## ordered Sc0.5In0.25Al0.25N (C2/m)
PET-OMat-S (machine-learned potential) results
average volume per atom: 11 Å³/atom